Calculated properties

With harmonic transition-state theory on rev-vdW-DF2, we obtain for the reaction Mo((CH3)3CN)2* + O* → Mo(CH3C(CH2)(CH3)N)((CH3)3CN)* + OH* on Mo(110) (remark: this method missed its lab check on barriers; a ligand is bound by another atom than usual) a log10 k_fwd (s⁻¹ per site, unit coverages) at 200 °C of -0.4, a log10 k_fwd (s⁻¹ per site, unit coverages) at 300 °C of 1.9, a log10 k_fwd (s⁻¹ per site, unit coverages) at 400 °C of 3.5 and a log10 of the backward rate constant in site⁻¹ s⁻¹ at 300 °C and unit coverages of 5.7. Calculations on BH₂Cl* → BH₂* + Cl* on Rh(211) with harmonic transition-state theory on r2SCAN+rVV10//rev-vdW-DF2 (remark: the same calculation in rev-vdW-DF2 missed its lab check on barriers; the slab's lower magnetic state isn't used) yield a log10(kf/s⁻¹) at 200 °C of 10.1, a log10(kf/s⁻¹) at 300 °C of 10.6, a log10(kf/s⁻¹) at 400 °C of 11.0, a log10 of the backward rate constant in site⁻¹ s⁻¹ at 300 °C and unit coverages of 3.0 and a log10 of the reaction probability per gas-surface collision at 300 °C of 0.0. With harmonic transition-state theory on rev-vdW-DF2, we obtain for HCOOH* → COOH* + H* on Ru(10-11) (remark: this method missed its lab check on barriers) a log10(kf/s⁻¹) at 200 °C of 13.0, a log10(kf/s⁻¹) at 300 °C of 13.1, a log10(kf/s⁻¹) at 400 °C of 13.1, a log10 of the backward rate constant in site⁻¹ s⁻¹ at 300 °C and unit coverages of 4.6 and a log10 of the reaction probability per gas-surface collision at 300 °C of 0.0. Calculations on CH₂CHCH(CH₂)O* → CH₂CHCHCH₂* + O* on Ir(111) with harmonic transition-state theory on r2SCAN+rVV10//rev-vdW-DF2 (remark: the same calculation in rev-vdW-DF2 missed its lab check on barriers) yield a log10(kf/s⁻¹) at 200 °C of 2.6, a log10(kf/s⁻¹) at 300 °C of 4.5, a log10(kf/s⁻¹) at 400 °C of 5.8 and a log10 of the backward rate constant in site⁻¹ s⁻¹ at 300 °C and unit coverages of -0.3. Calculations on the reaction CCHCHC* → CHCHC* + C* on Mo/Si-terminated tetragonal MoSi2(110) with harmonic transition-state theory on RPBE//rev-vdW-DF2 (remark: the surface itself rearranges; a much lower path may exist) yield a log10(kf/s⁻¹) at 200 °C of -6.2, a log10(kf/s⁻¹) at 300 °C of -2.7, a log10(kf/s⁻¹) at 400 °C of -0.3 and a log10 of the backward rate constant in site⁻¹ s⁻¹ at 300 °C and unit coverages of -3.8.